Computed values

crystal & space group & case & functional & remark & result \\
\hline
Co2PdPt & P4/nmm, #129 & - & PET-OMat-S (machine-learned potential) & without LO-TO splitting & maximum zone-center phonon frequency (no LO-TO splitting) 256 cm^-1 \\
ScAgHfS4 & Imma & -3% uniaxial strain along [010] & HSE06 & - & mean atomic volume 21.7 A^3/atom \\
Zn2SnAs3 & Cm & Imm2 order & PBEsol & - & theoretical energy gap 0.00 eV \\
GePt3Y & P4mm, #99 & - & r2SCAN+rVV10 & - & mean atomic volume 18.5 A^3/atom \\